1. subsurface interstitial H under the Mo/Si-terminated tetragonal MoSi₂(110) surface, adsorbate density 9.3 H nm⁻² (5/cell), lowest-energy subsurface position of the weakest-bound atom for depths down to 2.15 Å, remaining adsorbates on the surface: rev-vdW-DF2 lowest of the three vibrational frequencies of H (host atoms fixed) 587 cm⁻¹, H local vibrational mode (LVM) frequency, middle of three, host frozen 1196 cm⁻¹, frozen-host frequency of the hardest of the three vibrational modes of the hydrogen atom 1554 cm⁻¹
2. subsurface interstitial H under the Al-terminated Al3Ti(110) surface, the most weakly bound atom of an adsorbed layer of 10.0 H atoms/nm² (7 per cell), with the others left on the surface, most stable site up to 2.15 Å deep: rev-vdW-DF2 lowest of the three vibrational frequencies of H (host atoms fixed) 608 cm⁻¹, H local vibrational mode (LVM) frequency, middle of three, host frozen 805 cm⁻¹, frozen-host frequency of the hardest of the three vibrational modes of the hydrogen atom 1420 cm⁻¹